Calculated properties

| Compound | Symmetry | Theory | Remark | Formation energy per atom [eV atom⁻¹] |
|---|---|---|---|---|
| rhombohedral NiWF<sub>6</sub> | R-3, #148 | DFT (r2SCAN) | - | -2.5 |
| cubic Zr<sub>3</sub>Pd | Pm-3n, #223 | rSCAN | - | -0.3 |
| monoclinic AsSeCl | P2<sub>1</sub>/m, #11 | DFT (r2SCAN) | doubtful: it includes the strain energy of another functional's geometry | -0.4 |
| monoclinic RbKLiBi | P2<sub>1</sub>/m, #11 | SCAN | - | -0.5 |
| hexagonal CsNaS | P6<sub>3</sub>/mmc, #194 | DFT-LDA | - | -1.1 |
| orthorhombic YHfB<sub>4</sub> | Immm, #71 | vdW-DF-cx | doubtful: it includes the strain energy of another functional's geometry | -0.9 |
| trigonal BaLu<sub>2</sub>Se<sub>3</sub> | P-3m1, #164 | OFR2 | - | -1.9 |
| trigonal YZr<sub>3</sub>Al<sub>8</sub> | P3m1, #156 | PET-OMat-S (machine-learned potential) | - | -0.5 |
| orthorhombic Fr<sub>2</sub>Cs<sub>2</sub>CuBr<sub>3</sub> | Cmmm, #65 | vdW-DF2 | - | -1.5 |
| cubic CoMg | Pm-3m, #221 | RPA@PBEsol | doubtful: it includes the strain energy of another functional's geometry | 0.2 |
| orthorhombic Hf<sub>6</sub>Mo<sub>2</sub>WPd<sub>3</sub> | Cmmm, #65 | DFT (PBEsol) | doubtful: it relaxed to a cell whose proportions differ from the given one's by over 8% | -0.4 |
| orthorhombic La<sub>2</sub>Au<sub>4</sub>Zn<sub>2</sub>GaSn | C222, #21 | LAK | doubtful: it includes the strain energy of another functional's geometry | -0.6 |